- magnesium- and silicon-codoped wurtzite AlN, with 8.33% and 8.33% of cation sites occupied, respectively, (0001) monodomain film, in-plane biaxial strain +3%, a single quasi-random Al$_{40}$Mg$_{4}$Si$_{4}$N$_{48}$ configuration: r²SCAN (remark: not checked against measurements) piezoelectric constant e33 2.08 C/m², piezoelectric constant e31 -0.40 C/m², piezoelectric constant e15 -0.09 C/m², piezoelectric constant e31,f of a clamped film -1.16 C/m²